Computed values

[rev-vdW-DF2] AbA/BaB/AbA-stacked 3-layer WSe2, stacking listed bottom to top, anions in uppercase (remark: not checked against measurements): in-plane lattice parameter a constrained to the monolayer value = 3.299 Å, interlayer binding energy per unit area per interface = 23.03 meV/Å^2, electrostatic potential step Δφ across the slab (vacuum above minus below) = 0.0 mV, vertical electric polarisation P_2D (upwards taken as positive) = 0.000 pC/m